First-principles data

wurtz-stannite MgCu2SiSe4 / DFT (r2SCAN) / density: 4.69 g/cm³ / energy relative to competing phases: 13 meV atom⁻¹ / cohesive energy of the solid: 3.68 eV/atom; vs lab value: density = 4.676 g/cm³ (orthorhombic, single crystal, calculated from X-ray cell)
TlAg7Al8S16 (I-4) / DFT (r2SCAN) / density: 4.02 g/cm³ / energy relative to competing phases: 40 meV atom⁻¹ / cohesive energy of the solid: 3.95 eV/atom
Hf2PrF11 (Ibam, orthorhombic) / DFT (r2SCAN) / density: 5.50 g/cm³ / energy relative to competing phases: 9 meV atom⁻¹
Mn5Ga (C2/m) / DFT (r2SCAN) / density: 6.52 g/cm³ / energy relative to competing phases: 22 meV atom⁻¹ / cohesive energy of the solid: 3.26 eV/atom / total DOS at the Fermi energy: 0.63 per eV per atom
VHf15O32 (Cm, monoclinic) / HSEsol / density: 11.65 g/cm³ / energy relative to competing phases: 119 meV atom⁻¹
MnAs2O6 (P-31m) / DFT (r2SCAN) / density: 5.32 g/cm³ / energy relative to competing phases: -15 meV atom⁻¹ / cohesive energy of the solid: 4.42 eV/atom
AsTe (Fm-3m, cubic) / DFT (r2SCAN) / density: 6.55 g/cm³ / energy relative to competing phases: 152 meV atom⁻¹ / cohesive energy of the solid: 2.42 eV/atom / total DOS at the Fermi energy: 0.48 per eV per atom
La16FeO16Se3S8 (Cm) / DFT (r2SCAN) / density: 5.52 g/cm³ / energy relative to competing phases: 93 meV atom⁻¹ / cohesive energy of the solid: 6.36 eV/atom
BiAg2CsS3 (P21/c, monoclinic) / r²SCAN+rVV10 / density: 5.92 g/cm³ / energy relative to competing phases: -1 meV atom⁻¹ / cohesive energy of the solid: 3.29 eV/atom
Ga2GeTe (I-42d) / r²SCAN+rVV10 / density: 5.39 g/cm³ / energy relative to competing phases: -15 meV atom⁻¹ / cohesive energy of the solid: 3.38 eV/atom
Fe2O5Te (P21/c, monoclinic) / r²SCAN+U / density: 5.25 g/cm³ / energy relative to competing phases: 1 meV atom⁻¹
PbCuAs (P-6m2, hexagonal) / DFT (r2SCAN) / density: 8.84 g/cm³ / cohesive energy of the solid: 3.23 eV/atom / total DOS at the Fermi energy: 0.21 per eV per atom